Compound  Symmetry  Method  Theoretical E<sub>g</sub>^dir − E<sub>g</sub> (TASK) [eV]
tetragonal AgGaS<sub>4</sub>Zn<sub>2</sub>  I-42m, tetragonal  TASK  0.00
Ba2Ta2O7  Cmcm  TASK  0.00